Calculated properties

Q: What does r2SCAN+rVV10 give for the etch step (*Si)SiF3 → *SiF + SiF2(g) (SiF2 leaving; once the site has reacted with 2 HF) on Si(100)(2×1)-H, one H atop each dimer atom (1.18 nm² slab cell) (remark: this method missed its lab check on barriers)?
A: The activation barrier is 2.21 eV, the reverse barrier (from the adsorbed products) is 0.31 eV and the overall barrier (largest rise from any state to a later one, desorption included) is 2.27 eV.

Task: estimate the rev-vdW-DF2//r2SCAN+rVV10 result for the reaction SiHCl3(g) + H* → SiHCl2* + HCl(g) (exchange with a surface group; the two bonds swap partners) at a surface Ge atom next to Si on Si(001)-(2×1)-H surface (in-plane supercell area 2.36 nm²) (remark: not checked against measurements).
Answer: activation barrier (from the adsorbed state) 1.61 eV, transition-state energy (relative to the separated reactants) 1.34 eV, reverse barrier (from the adsorbed products) 1.11 eV and overall barrier (largest rise from any state to a later one, desorption included) 1.61 eV

Q: What does r2SCAN+rVV10 give for the reaction O-SiH2I* + NH2 → O-SiHI* + NH3 (hydrogen abstraction by a radical; following O-H* + SiH2I2 → O-SiH2I* + HI; the grafted Si is bonded to one O of the surface) on α-cristobalite SiO2(101) with 4.9 single silanols per nm² (1.63 nm² cell) (remark: not checked against measurements; depends by tenths of an eV on whether the radical is hydrogen-bonded; depends on whether the radical takes a hydrogen bond)?
A: The activation barrier (from the adsorbed state) is 0.08 eV, the transition-state energy (relative to the separated reactants) is -0.51 eV, the reverse barrier (from the adsorbed products) is 1.05 eV and the overall barrier (largest rise from any state to a later one, desorption included) is 0.66 eV.